DFT results

DFT (r2SCAN) run on Al4CuIr5 [P4/mmm], under biaxial strain of -1.5% in the (001) plane finished: DOS within ~0.2 eV of EF = 0.241 states/eV per atom, strain energy = 8.471 meV/atom, mean in-plane stress σ∥ (positive = tensile) = -6.810 GPa
DFT (LDA) run on Pt2SnS2Se4 [P3m1], +1.5% strain applied along the [0001] axis finished: DOS within ~0.2 eV of EF = 0.110 states/eV per atom
DFT (r2SCAN) run on CuYO3 [R-3c], under biaxial strain of -0.8% in the (0001) plane finished: DOS within ~0.2 eV of EF = 0.216 states/eV per atom, strain energy = 1.505 meV/atom, mean in-plane stress σ∥ (positive = tensile) = -2.895 GPa
DFT (LDA) run on La2PtCuAl4 [Amm2] finished: DOS within ~0.2 eV of EF = 0.394 states/eV per atom